Calculated properties

ordered In0.625Ga0.375N (P-4, no. 81), start: HSE06 by G₀W₀@HSE06 with spin-orbit coupling → calculated VBM–CBM gap 1.5 eV
PbZrO3 (P21/c) by HSE06 → calculated VBM–CBM gap 3.7 eV
YZr3N4 (P63/mmc, no. 194), (10-12) surface by r²SCAN → surface energy per unit area 2.0 J m-2
BaSc4GeN3 (Cmcm) by r²SCAN → atomic volume 17 Å³/atom